crystal; system; functional; remark; result
Al₂O₃ (amorphous, 7.2 surface OH per nm²); "surface O atom (bonded to H and 2 Al; donating an H bond to O; 2.6 Å below the adsorbate-free surface's top heavy atom) beside intact adsorbed ZrCl4, areal coverage of 0.90 per square nanometer"; r2SCAN ΔSCF on r2SCAN+rVV10 geometries; "its lab check passed, but had no case like this; one small patch, and a learned potential made the glass; the surface is metastable, as it has a lower form; a bond of the surface opens"; "O 1s XPS peak position on a binding-energy scale zeroed at the adsorbate-free surface's vacuum level and calibrated with one measured line 537.88 eV; O 1s binding energy shift relative to the substrate peak 1.85 eV; ΔBE_initial(O 1s) vs. substrate peak 1.26 eV; core-hole screening contribution to the O 1s BE shift relative to the substrate signal 0.59 eV"
amorphous SiO2 with 4.1 OH per nm²; "surface O atom (bonded to Si, and to Hf of the adsorbate; 0.5 Å below the adsorbate-free surface's top heavy atom; one of 2 alike) beside the adsorbed product of the step O-H* + O-HfBr3* → (O)2HfBr2* + HBr (earlier: HfBr4 binds at O-H and loses Br as HBr), coverage 0.69 per nm²"; HSE06 ΔSCF on r2SCAN+rVV10 geometries; "its lab check passed, but had no case like this; one small patch, and a learned potential made the glass; the surface is metastable, as it has a lower form; the product may have lower forms"; "O 1s XPS peak position on a binding-energy scale zeroed at the adsorbate-free surface's vacuum level and calibrated with one measured line 537.54 eV; O 1s binding energy shift relative to the substrate peak -0.63 eV"
bare (0001)-oriented ruthenium surface; "O atom (in CO; bonded to C) of the adsorbed product of the step Ni(CO)4 → Ni(CO)3* + CO*, areal coverage of 0.99 per square nanometer"; PBEsol ΔSCF on r2SCAN+rVV10 geometries; "its lab check passed, but had no case like this; the product may have lower forms"; BE(O 1s) relative to the Fermi edge with single-line experimental calibration 531.73 eV
bare monoclinic HfO2(-111); "surface O atom (bonded to O and 2 Hf; 1.5 Å below the adsorbate-free surface's top heavy atom; one of 2 alike) beside reacted XeF2 (split into Xe (on Hf) and 2 × F (on Hf)), coverage 0.76 per nm²"; PBEsol ΔSCF on r2SCAN+rVV10 geometries; "its lab check passed, but had no case like this; other products may be lower; less sure, as electrons probably drifted into a level that the hole pulls down"; "O 1s XPS peak position on a binding-energy scale zeroed at the adsorbate-free surface's vacuum level and calibrated with one measured line 537.34 eV; O 1s binding energy shift relative to the substrate peak 1.69 eV"
fluorinated (110)-oriented rutile SnO₂ with surface F densities of 4.7 nm⁻² (terminal) and 4.7 nm⁻² (bridging); "surface O atom (bonded to 3 Sn; 3.3 Å below the surface's top heavy atom; one of 6 alike)"; PBEsol ΔSCF on r2SCAN+rVV10 geometries; its lab check passed, but had no case like this; "O 1s ionization potential (IP, relative to vacuum, aligned to one experimental line) 538.82 eV; O 1s binding energy shift relative to the substrate peak 0.30 eV"
clean NiAl(110); "O atom (bonded to C; O-C 1.16 Å; one of 2 alike) of intact adsorbed Ni(CO)4, areal coverage of 1.08 per square nanometer"; r2SCAN ΔSCF on r2SCAN+rVV10 geometries; "its lab check passed, but had no case like this; partly dissociated, with a bond stretched by over 18%; at best metastable, as a reacted form is lower"; BE(O 1s) relative to the Fermi edge with single-line experimental calibration 531.70 eV
pristine (001) facet of C54-type TiSi₂; "O atom (in ClMoO2; bonded to Mo, and to Si and Ti of the surface) of reacted MoO2Cl2 (split into ClMoO2 (on Si and Ti) and Cl (on Ti)), areal coverage of 0.64 per square nanometer"; RPBE ΔSCF on r2SCAN+rVV10 geometries; "its lab check passed, but had no case like this; the thin slab distorts; the surface is metastable, as it has a lower form; other products may be lower"; BE(O 1s) relative to the Fermi edge with single-line experimental calibration 530.51 eV
bare (110)-oriented molybdenum surface; "O atom (in C10H14CuO4; bonded to C, and to 2 Mo of the surface; O-C 1.32 Å, O-surface Mo 2.17 to 2.22 Å) of the adsorbed product of the step Cu(acac)2 → Cu(acac)* + acac*, areal coverage of 0.89 per square nanometer"; RPBE ΔSCF on r2SCAN+rVV10 geometries; "its lab check passed, but had no case like this; the product may have lower forms"; BE(O 1s) relative to the Fermi edge with single-line experimental calibration 532.14 eV